{"compound": "Ba3 Hf2 S7", "space_group": "I4/mmm", "system": "(101) surface plane, terminated by half a plane of Ba over S, from the bulk band edges", "method": "HSE06", "valence band maximum below the vacuum level [eV]": 5.0}
{"compound": "Ti2FeNiSb2", "space_group": "R3m", "system": "(10-11) surface, ending in Fe over Ti, from the bulk band edges", "method": "HSE06", "valence band maximum below the vacuum level [eV]": 4.0}
{"compound": "ordered Mg0.5Hg0.5S", "space_group": "R3m", "system": "(10-14) surface plane, terminated by half a plane of MgHg over S, from the bulk band edges", "method": "r²SCAN", "valence band maximum below the vacuum level [eV]": 6.5}
{"compound": "CsSH", "space_group": "I4/m", "system": "(110) surface, ending in H over Cs2S2, from the bulk band edges", "method": "HSE06", "valence band maximum below the vacuum level [eV]": 5.0}
{"compound": "zinc-blende AlP", "system": "(110) surface plane, terminated by AlP over AlP, from the bulk band edges", "method": "r²SCAN", "valence band maximum below the vacuum level [eV]": 5.9}
{"compound": "O9 Sc1 V3", "space_group": "C2/c", "system": "(100) surface plane, terminated by half a plane of Sc over O, from the bulk band edges", "method": "HSE06", "valence band maximum below the vacuum level [eV]": 9.1}
{"compound": "Ca3 O1 Si1", "space_group": "Pnma", "system": "(001) surface plane, terminated by 2 Ca over Ca, from the bulk band edges", "method": "HSE06", "remark": "The ionisation energy lies outside the usual range, so it may be wrong", "valence band maximum below the vacuum level [eV]": 1.8}
{"compound": "AgTiO(AsO4)", "space_group": "C2/c", "system": "(100) surface, ending in O over O and AgTiOAs, from the bulk band edges", "method": "HSE06", "valence band maximum below the vacuum level [eV]": 7.4}
{"compound": "columbite-type NiV2O6", "space_group": "Pbcn", "system": "(010) surface plane, terminated by 2 O over 4 O, from the bulk band edges", "method": "r2SCAN+U", "valence band maximum below the vacuum level [eV]": 8.2}
{"compound": "H1 La2 Li1 O3", "space_group": "Immm", "system": "(001) surface plane, terminated by O over La, from the bulk band edges", "method": "HSE06", "valence band maximum below the vacuum level [eV]": 4.8}
{"compound": "Cu2 Hg1 Se4 Si1", "space_group": "I-42m", "system": "(001) surface plane, terminated by half a plane of Cu over 2 Se, from the bulk band edges", "method": "HSE06", "valence band maximum below the vacuum level [eV]": 5.2}
{"compound": "Ag1 Al1 Se1 Te1", "space_group": "I212121", "system": "(101) surface plane, terminated by Ag over Se, from the bulk band edges", "method": "HSE06", "valence band maximum below the vacuum level [eV]": 5.9}
{"compound": "Ge1 Te1", "space_group": "Pnma", "system": "(101) surface plane, terminated by Ge over Ge, from the bulk band edges", "method": "r2SCAN+rVV10", "valence band maximum below the vacuum level [eV]": 4.6}
{"compound": "ordered Mg0.5Zn0.5Te", "space_group": "R3m", "system": "(10-14) surface plane, terminated by half a plane of MgZn over Te, from the bulk band edges", "method": "HSE06", "valence band maximum below the vacuum level [eV]": 6.3}
{"compound": "Cu3 La8 O16", "space_group": "P1", "system": "(010) surface plane, terminated by 2 O over La, from the bulk band edges", "method": "r²SCAN", "valence band maximum below the vacuum level [eV]": 4.5}
{"compound": "monoclinic Y2WO6", "system": "(100) surface plane, terminated by half a plane of YO2 over O, from the bulk band edges", "method": "r²SCAN", "valence band maximum below the vacuum level [eV]": 6.9}